low-cristobalite SiO2 (101) facet carrying trimethylsilyloxy groups at 2.4/nm² and OH at 2.4/nm², C atom (bonded to 2 H, C and Al; C-C 1.53 Å, C-Al 1.97 Å; one of 2 alike) of intact adsorbed AlEt3, θ = 0.61 nm⁻² by PBEsol ΔSCF on r2SCAN+rVV10 geometries (remark: not checked against measurements; one of several forms of this termination) -> binding-energy shift ΔEB of the C 1s level relative to C with 2 H, C and Al as neighbors in gaseous Et3Al -1.86 eV